Simulation summary

ScTaC2 (space group C2/m) was studied in r2SCAN, where its volumetric mass density equals 8.92 g/cm^3, its formation energy ΔE_cp relative to the most competing phases equals 23 meV atom⁻¹, its atomization energy per atom equals 7.61 eV per atom and its total DOS at the Fermi energy equals 0.13 per eV per atom.
Within r2SCAN, cubic Ca₃Sc₂Ge₃O₁₂ (space group Ia3̄d, #230) (remark: without LO-TO splitting) is found to have a maximum zone-center phonon frequency (no LO-TO splitting) of 826 cm^-1.
Li2MgSnSe4 (space group Pmn21) was studied in r2SCAN+rVV10, where its formation energy equals -1.1 eV per atom.
Li2BeSi (space group P63mc) was studied in r2SCAN, where its net magnetization equals 0.0 μB per atom.
tetragonal K₄Sr₂Sb₂O (space group I4/mmm, #139) was studied in r2SCAN+rVV10, where its formation energy equals -1.2 eV per atom.
Within HSE06, cubic Cs₂AgGaCl₆ (space group Fm3̄m, #225) is found to have a theoretical smallest direct band-gap energy E_g,dir of 2.31 eV.
tetragonal RbRh₂Sb₂ (space group I4/mmm, #139) was studied in linear response in PBEsol, where its electron-phonon coupling parameter λ_el-ph equals 0.29.
Within DD-r2SCANH with spin-orbit coupling, rhombohedral KIO₃ (space group R3c, #161) is found to have a DD-r2SCANH minimum direct gap minus fundamental gap of 0.00 eV.
Within r2SCAN+rVV10, orthorhombic TiO(SO₄) (space group P2₁2₁2₁, #19) (window: 120 400) (remark: with a line 82% as strong at 202 cm⁻¹) is found to have a frequency of the most intense Raman mode in the 120–400 cm⁻¹ range of 289 cm^-1.
Within r2SCAN+D4, monoclinic HgNbVO₆ (space group C2/m, #12) is found to have a minimum optical vibrational frequency of 50 cm^-1, a highest zone-centre vibrational frequency including the LO shift of 957 cm^-1, a total width Δω of the hyperbolic spectral ranges of 604 cm^-1 and an ω_min of the polar optical modes of 50 cm^-1.
Within r2SCAN, tetragonal Fe₄ZnB₄ (space group P4̄m2, #115) is found to have a volumetric mass density of 7.03 g/cm^3, a formation energy ΔE_cp relative to the most competing phases of 19 meV atom⁻¹, an atomization energy per atom of 5.20 eV per atom and a total DOS at the Fermi energy of 0.35 per eV per atom.
KMgSb (space group P4/nmm) was studied in an independent-particle absorption spectrum (r2SCAN+rVV10, shifted to HSE06's gap), where its refractive-index anisotropy at 589 nm equals 0.218, its index of refraction n for 589 nm light equals 3.18 and its theoretical energy of the absorption threshold above the fundamental gap equals 0.26 eV.